DFT results

Crystal, Symmetry, Case, Theory, Remark, Highest optical phonon frequency at Γ [cm⁻¹]
Sn4PbGeSi2, Cm, "biaxial ε∥ = +3%, (001) plane", PBEsol, without LO-TO splitting, 331